Simulation summary

vdW-DF3-opt1 gives Rb6Tl3As2P (space group C2) a mixing energy relative to Rb2TlAs and Rb2TlP in the Amm2 structure of 0.325 meV per atom.